Simulation summary

Task: estimate the GGA-PBEsol result for the band of the Si-O stretch of O bonded to Hf and Si (mixed with the C-C stretch of CH3 bonded to C; one mode per cell) at the reacting site after the step O-H* + Hf(NEt2)4 → O-Hf(NEt2)3* + HNEt2 on alpha-cristobalite SiO2 (101) surface carrying 4.9 × 10¹⁴ single silanols/cm² (1.6 nm² surface cell) (remark: not checked against measurements; the product may have lower forms; rough, from few k-points).
Answer: infrared intensity (per cell, summed over both in-plane directions) 100 km/mol